Computed values

DFT (r2SCAN) gives tetragonal Nb2MoSn (space group No. 131) a number of 5p electrons per tin atom in filled states of 2.8 and a centroid of the occupied Sn 5p PDOS (E_F = 0) of -3.31 eV.

DFT (r2SCAN) gives orthorhombic Mg3Ir8B6 (space group No. 69) a first-neighbor distance r(Ir–B) of 2.09 angstrom, a first-neighbor distance r(Mg–B) of 2.92 angstrom and a closest Mg–Mg contact distance of 2.93 angstrom.

DFT (r2SCAN) gives monoclinic ThB12H12 (space group No. 9) a band gap pressure coefficient of -52.6 meV/GPa, a theoretical volume deformation potential of the band gap a_V of 0.67 eV, a log-log slope of magnetic moment versus volume of 0.41 and a bulk modulus of 12.8 GPa.

DFT (r2SCAN) predicts that V4AlC3 MAX phase has an elastic tensor component C11 of 484 GPa, an elastic tensor component C12 of 117 GPa, an elastic tensor component C13 of 119 GPa, an elastic tensor component C33 of 418 GPa and an elastic tensor component C44 of 182 GPa.

DFT (r2SCAN) predicts that cubic manganese(III) fluoride (MnF3) (space group No. 221) has a mean combined spin moment of each Mn atom and the polarization it induces of 3.99 Bohr magnetons.

DFT (r2SCAN) predicts that Fe3Al2Si4 (space group Cmcm) has a theoretical band gap of 0.00 eV.

DFT (r2SCAN) gives orthorhombic Sr6In5Sn (space group No. 65) a real permittivity ε′ at 633 nm of -8.4 and an imaginary part of the relative permittivity at 633 nm of 9.9.

DFT (r2SCAN) gives hexagonal Sc3CoAl3Ge2 (space group No. 189) a G-modulus of 87.4 GPa, a tensile modulus of 207 GPa, a Poisson's ratio of 0.19, a calculated density of 4.62 g/cc, a bulk modulus of 110 GPa and a universal elastic anisotropy (A_U) of 0.15.

r²SCAN+rVV10 predicts that Sb5Se5S2 (space group C2/m) has a number of 5s electrons per antimony atom in filled states of 1.9, a centroid of the occupied Sb 5s PDOS (E_F = 0) of -9.23 eV, a number of 5p electrons per antimony atom in filled states of 2.5, a number of 4p electrons per selenium atom in filled states of 4.5, a centroid of the occupied Se 4p PDOS (E_F = 0) of -3.55 eV and a number of 3p electrons per sulfur atom in filled states of 4.5.

r²SCAN+rVV10 predicts that orthorhombic SnSb3 (space group No. 25) has a number of 5s electrons per tin atom in filled states of 1.6, a centroid of the occupied Sn 5s PDOS (E_F = 0) of -6.90 eV, a number of 5p electrons per tin atom in filled states of 2.4, a centroid of the occupied Sn 5p PDOS (E_F = 0) of -3.38 eV, a number of 5s electrons per antimony atom in filled states of 1.7 and a centroid of the occupied Sb 5s PDOS (E_F = 0) of -9.24 eV.

DFT (r2SCAN) gives hexagonal Fe4ZnGaC2 (space group No. 187) an electronic DOS at the Fermi energy of 0.16 per eV per atom.

DFT (r2SCAN) gives monoclinic YMn3Ge2 (space group No. 12) an electronic DOS at the Fermi energy of 0.68 per eV per atom.

r²SCAN+rVV10 predicts that monoclinic antimony selenide (Sb2Se3) (space group No. 11) has an avg. Bader charge (Sb) of 0.99 e and an avg. Bader charge (Se) of -0.66 e.

DFT (r2SCAN) predicts that tetragonal Y5Mg4Hf (space group No. 123) has a log-log slope of magnetic moment versus volume of -0.18 and a bulk modulus of 46.6 GPa.

r²SCAN+rVV10 predicts that C15H14Cl2N2O2 (space group P-1) has a number of 2p electrons per carbon atom in filled states of 2.7, an occupied C 2p band centre relative to the VBM of -5.08 eV, a number of 1s electrons per hydrogen atom in filled states of 0.6, an occupied H 1s band centre relative to the VBM of -5.46 eV, a number of 2p electrons per oxygen atom in filled states of 4.4 and an occupied O 2p band centre relative to the VBM of -4.18 eV.

DFT (r2SCAN) gives orthorhombic Fe3Ni2 (space group No. 71) a first-neighbor distance r(Fe–Ni) of 2.48 angstrom.

DFT (r2SCAN) gives rhombohedral BaAl2As2O7 (space group No. 155) an avg. Bader charge (Ba) of 1.71 e, an avg. Bader charge (Al) of 2.57 e, an avg. Bader charge (As) of 1.77 e and an avg. Bader charge (O) of -1.48 e.

r²SCAN shifted to the HSE06 gap predicts that Li4GdBiO6 (space group C2) has a n_∞ of 1.96, a high-frequency relative permittivity of 3.83, a real refractive index (589 nm) of 2.02, a double refraction at long wavelengths of 0.058, a double refraction for 589 nm light of 0.064 and an Abbe number (ν_d) of 20.

r²SCAN+rVV10 predicts that orthorhombic C8H6N2 (space group No. 19) has an electron effective mass m* of 12.00 m_0.

r²SCAN+rVV10 predicts that monoclinic Na8I3Br4 (space group No. 12) has an I 5p partial density of states at the Fermi level per eV per I atom of 0.024 and a Br 4p partial density of states at the Fermi level per eV per Br atom of 0.012.

DFT (r2SCAN) gives rhombohedral Sc4Pt2AgZn (space group No. 166) (remark: metallic, and in good metals electrons carry most of the heat) a K/μ of 2.77, a longitudinal speed of sound of 4.55 km s⁻¹, a shear-wave speed c_s of 2.25 km s⁻¹, a mean sound speed of 2.52 km s⁻¹, a Debye characteristic temperature of 285 K and a theoretical minimum κ_L of 0.73 W/(m·K).

DFT (r2SCAN) predicts that tetragonal TiAl14 (space group No. 136) has a number of 3d electrons per titanium atom in filled states of 3.2, a centroid of the occupied Ti 3d PDOS (E_F = 0) of -1.59 eV, a number of 3p electrons per aluminum atom in filled states of 2.1 and a centroid of the occupied Al 3p PDOS (E_F = 0) of -4.29 eV.

hybrid DFT (HSE06) predicts that tetragonal Cs2YbMgAs2 (space group No. 115) has a theoretical band gap of 1.29 eV.

DFT (r2SCAN) predicts that ScCoAl (space group P-62m) has a λ at the reflectance dip of 670 nm and a dip reflectance of 50 %.